Computed values

| formula | symmetry | functional | exfoliation energy without relaxing the layer [meV/Å²] | layer spacing in the crystal [Å] | shortest contact between layers [Å] |
|---|---|---|---|---|---|
| C₁₄H₂₂Cd₂N₆O₁₂ | #2 | r2SCAN+rVV10 | 58.2 | 5.87 | 1.72 |
| BiInSn2Te5 | Cmc21 | r2SCAN+rVV10 | 47.3 | 9.86 | 3.64 |